Simulation summary

L12 Rh3Ta
functional: r²SCAN
near-Fermi-level density of states (DOS, window half-width ≈ 0.4 eV): 0.550 states/eV per atom

orthorhombic SnAu3 (#44)
functional: PBEsol
near-Fermi-level density of states (DOS, window half-width ≈ 0.4 eV): 0.338 states/eV per atom

cubic SnIr3 (#221)
functional: PET-OMAD-S (machine-learned potential)
Hill-averaged shear modulus GH: 110.2 GPa
Young's modulus (Voigt–Reuss–Hill average): 292.7 GPa
single-crystal elastic constant C11: 386.0 GPa
single-crystal elastic constant C12: 234.2 GPa
single-crystal elastic constant C44: 141.4 GPa
highest Γ-point phonon frequency of the simulation cell: 197.5 1/cm

orthorhombic V4CrZrC2 (#38), superlattice, 1/1 stacking
functional: r²SCAN
ρ: 6.632 g/cm³
mean nearest-neighbour distance: 2.206 Å
unit-cell edge length a: 6.801 Å
cell length b: 3.029 Å
length of lattice vector c: 9.018 Å
avg. distance from Zr to its 15 NNs: 2.794 Å

orthorhombic MnVNbZr (#51), superlattice, 2/2 stacking
functional: PBEsol
near-Fermi-level density of states (DOS, window half-width ≈ 0.4 eV): 1.000 states/eV per atom

rhombohedral SnGeSeTe (#160)
functional: HSE06
volume per atom: 27.7 Å³ per atom

tetragonal AuCdTi2 (#99), superlattice, 1/1 stacking
functional: RPA@r2SCAN
ΔEf: -0.26 eV/atom

hexagonal CrP (#194)
functional: vdW-DF2
near-Fermi-level density of states (DOS, window half-width ≈ 0.4 eV): 0.596 states/eV per atom